DFT results

A (011)-oriented surface of CuFMnO3 (Imma, #74) (terminated by half a plane of F over O) was studied in DFT-r2SCAN, where its workfunction equals 7.17 eV.